First-principles data

PBE run on FeNi2O4 [Fd-3m, no. 227] (remark: doubtful) finished: DOS near E_F (about ±0.4 eV) = 0.810 states/eV per atom